Calculated properties

DFT-r2SCAN gives vanadium tetraphosphide (C2/c, No. 15) (-0.8% (100) biaxial strain) a longest distance from P to its first shell of neighbours of 2.412 Å and a strain normal to the (100) plane of 0.387 %.